Computed values

r²SCAN gives NaLaNb4O12 (space group P2, no. 3) a heat of formation of -3.03 eV atom⁻¹.

r²SCAN predicts that Cu2AuTaSe4 (space group P-42m) has a heat of formation of -0.53 eV atom⁻¹.